[r2SCAN ΔSCF on r2SCAN+rVV10 geometries] clean C54-TiSi2(001), surface Ti atom (bonded to 7 Si, and to N of the adsorbate; level with the adsorbate-free surface's top heavy atom) beside intact adsorbed N2O, coverage 0.64 × 10¹⁴ cm⁻² (remark: its lab check passed, but had no case like this; the thin slab distorts; the surface is metastable, as it has a lower form; at best metastable, as a reacted form is lower): Ti 2p3/2 CLS relative to the substrate component = 0.54 eV, initial-state component of the Ti 2p3/2 binding energy shift with respect to the substrate line = 0.79 eV, ΔBE_final(Ti 2p3/2) vs. substrate peak = -0.25 eV
[PBEsol ΔSCF on r2SCAN+rVV10 geometries] Ru(0001) surface with a 1/4 ML p(2×2) oxygen adlayer in hcp hollow sites, O atom (in ClMoO2; bonded to Mo) of the adsorbed product of the step MoO2Cl2 → MoO2Cl* + Cl*, coverage 0.99 × 10¹⁴ cm⁻² (remark: not checked against measurements; the product may have lower forms): O 1s XPS chemical shift referenced to O bonded to Mo in the free MoO2Cl2 molecule after addition of the adsorbate-free surface's work function = -3.35 eV
[r2SCAN-D4//ωB97X-D3(BJ)] dissociative ionization of gaseous InBr2 into InBr + Br⁺ + 2 e⁻ by electron impact (remark: not checked against measurements): thermochemical threshold Eth(0 K) = 13.48 eV
[RPBE//rev-vdW-DF2] atomic Si adsorbed on Si-terminated tetragonal MoSi2(112) precovered with 7.3 Si per nm², simulation cell of 1.24 nm² in the surface plane (remark: the same calculation in rev-vdW-DF2 missed its lab check on clean surfaces; the surface itself rearranges; the layer rearranges into a lower form than its reference; the search may have missed a lower arrangement of the layer): E_form using SiH4 gas and H2 gas as references = 0.57 eV, adsorption energy penalty vs. the clean surface (positive = weaker binding) = 0.55 eV
[hybrid DFT (HSE06)] monoclinic ZrO2 [P21/c], vacancy of Zr, net spin 0 μB at charge -2 and 1 μB at charge -3, in a metastable form at charge -3 (remark: one charge is never the lowest (negative U)): mass-weighted lattice relaxation ΔQ between the -2 and -3 charge states = 6.92 amu^½ Å, largest single-atom relaxation between charge states -2 and -3 = 1.22 Å
[ωB97X-D3(BJ)] gaseous SiCl(OH)⁻, doublet, anion of: chloro(hydroxo)silicon: mode 1 harmonic frequency (6 modes sorted low to high) = 116 cm-1, mode 2 harmonic frequency (6 modes sorted low to high) = 246 cm-1, mode 3 harmonic frequency (6 modes sorted low to high) = 332 cm-1, mode 4 harmonic frequency (6 modes sorted low to high) = 718 cm-1, mode 5 harmonic frequency (6 modes sorted low to high) = 855 cm-1, mode 6 harmonic frequency (6 modes sorted low to high) = 3886 cm-1
[B2GP-PLYP-D3(BJ)//ωB97X-D3(BJ)] O-atom loss on electron ionization of gaseous CrOCl (products: CrCl⁺ + O + 2 e⁻) (remark: not checked against measurements; spin-contaminated): thermochemical threshold Eth(0 K) = 12.80 eV
[B2GP-PLYP-D3(BJ)//ωB97X-D3(BJ)] dissociative ionization of gaseous PCl2(SH) into PCl(SH) + Cl⁺ + 2 e⁻ by electron impact (remark: not checked against measurements): thermochemical threshold Eth(0 K) = 16.05 eV
[r2SCAN+rVV10] dehydrated surface of amorphous SiO2 bearing strained, exposed Si centers and 1.4 free OH groups per square nanometer, reaction O-H* + Ge2H6 → O-GeH2(GeH3)* + H2, lateral cell area: 1.45 nm² (remark: one patch of a glass that a learned potential made; the slab has a lower form): r(Ge–O) for the bond formed, product structure = 1.79 Å
[RPBE ΔSCF on r2SCAN+rVV10 geometries] bare TiN (100) substrate, surface Ti atom (bonded to 5 N, and to C of the adsorbate; level with the adsorbate-free surface's top heavy atom) beside intact adsorbed CO, coverage 0.86 × 10¹⁴ cm⁻² (remark: its lab check passed, but had no case like this): Ti 2p3/2 CLS relative to the substrate component = -0.15 eV
[DFT (r2SCAN)] amorphous In-Ga-Zn-O (In:Ga:Zn = 2:1:2), Ga atom (bonded to 4 O; to 5 O without the defect; 1.76 Å from the defect) at an O vacancy (charge 0; the missing O was bonded to 1 In, 1 Ga and 2 Zn; nearest metals Zn at 1.6 Å, Ga at 1.8 Å, Zn at 1.8 Å, In at 2.9 Å and Zn at 3.4 Å) (remark: such values missed their lab check; a learned potential made the glass): ⁷¹Ga NMR quadrupolar coupling parameter C_Q = 16.3 MHz, η (EFG) = 0.41
[r2SCAN+rVV10//rev-vdW-DF2] Rh(CO)(a) → Rh(a) + CO(a) on the (111) face of rhodium (remark: this method puts whole depositions too far uphill; the slab's lower magnetic state isn't used): reaction energy with each species adsorbed separately = 0.17 eV
[ωB97X-D3(BJ)] gaseous In(SH)⁻, doublet, anion of: (sulfanyl)indium: R_In–S = 2.569 Å
[HSE06 (partly with r2SCAN force constants) + T-matrix and Boltzmann transport] rutile tin(IV) oxide, nitrogen substituting for oxygen, defect charge -1, conc. 1E20 cm-3, w/o free-carrier scattering, directional avg. (remark: the same calculation in r2SCAN missed its lab check on dopants that give free carriers; the defect's scattering is probably a little low): LTC at 300 K with the defect modelled solely by changes in interatomic force constants = 45.0 W/(m·K)
[r2SCAN+rVV10] Sb_Ga in free-standing monolayer GaSe: thermodynamically stable charge state with the Fermi level at mid-gap = 0.00 e
[transition-state theory on r2SCAN+rVV10] bare Pt(111), reaction Ru(tmm)(CO)3 → Ru(tmm)(CO)2* + CO* (Ru(tmm)(CO)3 = tricarbonyl(trimethylenemethane)ruthenium) at a full inhibitor layer of (dimethylamino)trimethylsilane (bound by SiMe3(NMe2) → SiC5H14N* + ½ H2; 1.8 per nm²), 1.67 nm² cell, gas at 10 Pa (remark: not checked against measurements; from a constrained structure, not a true saddle; the inhibitors move aside, over an unknown barrier; the top may be a constrained point on the way into the layer; with estimated vibrations): log10(r_net / s⁻¹) per site at 150 °C, competing reactions neglected = -6.3, log10(r_net / s⁻¹) per site at 250 °C, competing reactions neglected = -5.4, log10(r_net / s⁻¹) per site at 350 °C, competing reactions neglected = -4.7
[hybrid DFT (HSE06)] cubic carbon [Fd-3m], substitutional tellurium impurity, charge state -1, 1 unpaired electron, off-center Te (remark: from a small supercell, whose images affect the defect strongly): length of the 5th to 6th shortest Te···C contacts among C atoms neighboring Te or its site before relaxation = 2.14 Å, longitudinal spring constant between tellurium and its 5th through 6th nearest carbon atoms among the neighbors of its relaxed and initial positions = 9.3 eV/Å², Te–C distance (7th nearest C among the neighbors of Te and of its original site) = 2.26 Å, radial force constant for the 7th shortest Te–C contact (counting C atoms neighbouring Te or its unrelaxed site) = 11.3 eV/Å²
[RPBE//rev-vdW-DF2] reaction 37/2 Mo(s) + Mo(C6H6)(CO)3(g) → 9 Mo2C(s) + 3/2 MoO2(s) + 3 H2(g) (remark: this method missed its lab check, putting depositions too far uphill): reaction energy from total electronic energies = -5.99 eV, thermodynamic driving force as ΔG of reaction at 200 °C, each gas at 1 bar = -7.31 eV, thermodynamic driving force as ΔG of reaction at 300 °C, each gas at 1 bar = -7.40 eV, thermodynamic driving force as ΔG of reaction at 400 °C, each gas at 1 bar = -7.50 eV
[LAK on r2SCAN geometries] sulfur-doped P6₃mc GaN with 1.39% substitution on the nitrogen sublattice (6.1×10²⁰ dopant atoms/cm³), neutral dopants on a regular lattice, r2SCAN cell of the dopant-free crystal, SOC off (remark: not checked against measurements): free electrons per dopant = 1
[hybrid DFT (HSE06)] monoclinic YAl3N4 [Cm], gallium substituting for aluminum, chemically ordered alloy, 2a site, 4 N neighbors, mean bond length 1.96 Å, elemental reservoirs (remark: a lower state may be missing; not checked against measurements): defect formation energy at mid-gap = 1.68 eV, equilibrium charge state for a mid-gap Fermi level = 0.00 e, defect formation energy at the valence band maximum (q = 0) = 1.68 eV
[hybrid DFT (HSE06)] B-diniobium pentoxide, hafnium substituting for niobium (remark: this charge state isn't settled): distance between Hf and its nearest neighbor O in the +1 charge state = 1.95 Å, magnitude of the Hf displacement from its lattice site for defect charge +1 = 0.21 Å, distance between Hf and its nearest neighbor O in the -1 charge state = 1.95 Å, magnitude of the Hf displacement from its lattice site for defect charge -1 = 0.04 Å
[r2SCAN+rVV10] InCl3 adsorbed on bare NiAl(110), coverage 1.08 per nm², intact: slab deformation energy = 0.24 eV, adsorbate deformation energy = 1.98 eV, ΔE_int of the deformed adsorbate and slab = -4.80 eV, non-local van der Waals contribution to the adsorption energy = -0.45 eV, ΔZPE of adsorption = 0.01 eV, largest harmonic wavenumber of the adsorbed species = 373 cm-1
[LAK + Boltzmann transport with a constant mean free path] monoclinic Y2Mo3Si4 [P21/c], r2SCAN-relaxed structure, c < a < b (remark: the same calculation in r2SCAN missed its lab check): direction-averaged ordinary low-field Hall coefficient RH at 295 K (negative for electrons) = -16.6 ×10⁻¹⁰ m³/C
[RPBE//rev-vdW-DF2] AlH2(N(CH3)2) adsorbed on Al-terminated Al3Ti(110) (remark: the same calculation in rev-vdW-DF2 missed its lab check; some starts fell apart, so it may be short-lived): adsorption energy (negative values indicate binding) = -1.41 eV, formation energy referenced to solid Al and gas-phase CH4, NH3 and H2 = 1.36 eV
[r2SCAN+rVV10] two-layer HfS2 with antiparallel alignment and atomic planes ordered AbC AcB from bottom to top, sites labeled bottom to top, uppercase for anions, external vertical field D/ε0, upward taken as positive, frozen geometry, potential in the vacuum above minus that below, external linear potential removed (remark: not checked against measurements): ΔV at D/ε0 = 2 V/nm = 1889.5 mV
[hybrid DFT (HSE06)] monoclinic hafnium zirconate [Pc], complex of tungsten substituting for hafnium and a hafnium-site vacancy, ordered alloy, lowest-energy configuration for each charge state (remark: energies and stresses disagree on it; not checked against measurements): pressure coefficient of the (-2/-3) charge transition level with respect to the valence band edge = 11 meV/GPa, shift per unit pressure of the (-2/-3) trap depth measured from the conduction band edge, EC − ET = 0 meV/GPa
[PBEsol ΔSCF on r2SCAN+rVV10 geometries] Ge(100)-(2×1), with one OH and one H on each dimer, and every OH on the same side of the row, O atom (in ClMoO2; bonded to Mo; one of 2 alike) of the adsorbed product of the step O-H* + MoO2Cl2 → O-MoO2Cl* + HCl, coverage 0.78 per nm² (remark: not checked against measurements; the product may have lower forms; less sure, as electrons probably drifted into a level that the hole pulls down): O 1s core-electron binding energy shift (ΔCEBE) relative to O bound to Mo in an isolated MoO2Cl2 molecule = -3.18 eV
[scalar-relativistic Hartree-Fock] neutral Kr atom interacting with a neutral Tl atom in vacuum, lowest-lying state found, classical elastic scattering, repulsive part of the interaction, vs. relative kinetic energy (remark: not checked against measurements): diffusion cross section at 100 eV = 5.55 Å², diffusion cross section at 300 eV = 3.48 Å², diffusion cross section at 1000 eV = 1.97 Å², diffusion cross section at 3000 eV = 1.07 Å²
[dielectric-dependent range-separated hybrid r2SCAN] Cu-for-W substitution in a freestanding 2H-phase WS2 monolayer: thermodynamically stable charge state with the Fermi level at mid-gap = 0.00 e, highest accessible stable charge state q = 1 e, most negative stable charge state = -2 e
[r2SCAN on HSE06 geometries] beta-trisilicon tetranitride [P63/m], complex of carbon substituting for silicon and a silicon-site vacancy, charge 0, spin 1, about C1 symmetry, nucleus: Si with 4 N at 1.72 to 1.74 Å, 1.72 Å from the atom with the most spin (remark: the ground state is unsure; the isotropic part lacks core polarization): A_iso(²⁹Si) = 13.9 MHz, anisotropic ²⁹Si hyperfine constant b (A∥ = a + 2b) = -0.61 MHz
[LAK + Boltzmann transport with a constant relaxation time] ZrNiBi [F-43m], r2SCAN structure (remark: the same calculation in r2SCAN missed its lab check on Hall coefficients for a constant mean free path): ordinary RH (295 K, B → 0) = -3.06 ×10⁻¹⁰ m³/C
[r2SCAN+rVV10] Ni single atom on divacancy-defective freestanding h-BN monolayer, transition state for permeation through the layer: magnitude of z relative to the sheet midplane = 0.00 Å, Bader partial charge of nickel = 0.68 e, Ni magnetic moment (Hirshfeld) = 1.29 μ_B, N↑ − N↓ = 2 μ_B, closest Ni–N distance = 1.79 Å, closest Ni–B distance = 2.04 Å